Relaxed structures from a DFT study of Zr on Ge's site in Ge4Se3S (P-1)

They can include metastable forms and reference structures, such as a clean host or a free molecule. Learned potentials proposed many of the starting structures, and made any amorphous part.

A periodic cell (Ge31S8Se24Zr, atomic moments summing to 1.2 μB), relaxed in r2SCAN+rVV10:
64
Lattice="-11.7588 0.0165 -0.0215 3.5389 -2.9523 -10.8487 -3.7098 -11.5476 0.0072" pbc="T T T"
Ge -3.555 -10.499 -9.575
Ge -5.908 -13.424 -9.501
Ge -1.106 -7.687 -9.502
Ge -6.985 -7.592 -9.522
Ge -11.741 -13.433 -9.4
Ge -9.329 -10.568 -9.393
Ge -4.555 -4.751 -9.433
Ge 1.361 -4.82 -9.39
Se -3.618 -7.977 -9.273
Se -8.419 -13.774 -9.18
Se -6.049 -10.882 -9.246
Se -9.48 -8.025 -9.217
Se -1.158 -5.164 -9.179
Se -7.075 -5.067 -9.162
Se -2.47 -13.825 -9.122
Se -0.116 -10.937 -9.126
S -3.163 -10.841 -7.19
S -4.084 -5.131 -7.061
S -8.864 -10.873 -7.023
Se -0.683 -8.09 -6.959
Se -6.545 -7.96 -7.02
S -9.988 -5.169 -7.036
Se -1.797 -2.21 -6.984
Ge -0.834 -10.605 -6.75
Ge -4.025 -7.546 -6.751
Se -7.619 -2.163 -6.844
Ge -2.945 -13.22 -6.693
Ge -6.474 -10.501 -6.73
Ge -9.894 -7.595 -6.7
Ge -1.71 -4.741 -6.689
Ge -8.71 -13.259 -6.623
Ge -7.625 -4.754 -6.626
Zr -12.711 -12.526 -4.559
Ge -1.956 -7.078 -4.205
Ge 0.425 -3.987 -4.167
Ge -3.103 -1.192 -4.168
Ge -4.3 -9.794 -4.116
Ge -10.171 -9.683 -4.131
Ge -7.893 -6.908 -4.135
Ge -5.459 -3.941 -4.134
Se -10.12 -12.185 -3.901
Se -11.256 -6.524 -3.857
Se -5.388 -6.477 -3.854
S -8.998 -3.52 -3.93
Se -4.202 -12.315 -3.831
S -1.89 -9.567 -3.798
S -7.789 -9.298 -3.783
S -3.068 -3.593 -3.816
Se -9.379 -0.744 -1.794
Se -2.454 -6.528 -1.692
Se -8.375 -6.397 -1.661
Se -11.843 -3.604 -1.668
Se -6.005 -3.544 -1.665
Se -3.508 -0.692 -1.66
Se -10.709 -9.369 -1.625
Se -4.832 -9.38 -1.629
Ge -8.541 -3.832 -1.547
Ge -13.208 -9.809 -1.376
Ge -7.354 -9.701 -1.42
Ge -4.945 -6.852 -1.366
Ge -2.592 -3.98 -1.446
Ge -6.038 -1.016 -1.383
Ge -10.859 -6.834 -1.342
Ge -0.096 -1.094 -1.303
